Simulation summary

Neutral H in an interstitial position in YPtZnAl2 (space group I4mm) (25-atom cell, from the pure elements) was studied in LDA (remark: doubtful: it includes the strain energy of another functional's geometry), where its ΔE_f equals -0.13 eV. An isolated sheet of CoTeMoO6 (space group P21212) (2 layers) was studied in r2SCAN+rVV10 (remark: not the ground state), where its directionally averaged hole effective mass (harmonic mean) equals 5.867 mₑ and its maximum spin magnetic moment on a single atom equals 2.646 μB. a (110)-oriented TaCoCuAl surface (space group F-43m) (8.4 Å film) was studied in PBEsol, where its surface energy σ equals 2.34 J m⁻². Ge substituting for Sn in MgGa2SnN4 (space group I-42m) (1 in 4) was studied in PBEsol, where its calculated largest energy gap near the Fermi level equals 1.394 eV and its calculated E_gap (HOMO-LUMO) equals 1.394 eV.